compound	case	theory	remark	base-10 logarithm of the forward reaction rate constant in s⁻¹ at 200 °C	base-10 logarithm of the forward reaction rate constant in s⁻¹ at 300 °C	base-10 logarithm of the forward reaction rate constant in s⁻¹ at 400 °C
reaction MoCp(CO)2(NO)* → Mo(CO)2(NO)* + (Cp)* on Mo(110) precovered with 4.6 NH per nm²	1.75 nm² cell	harmonic transition-state theory on RPBE//rev-vdW-DF2	an adsorbed state may be short-lived; the barrier may be far too high, as the path may not begin at the reactant's lowest pose; DFT didn't follow the whole path; may be too fast, as any rise to the separated fragments isn't counted	-13.5	-8.7	-5.4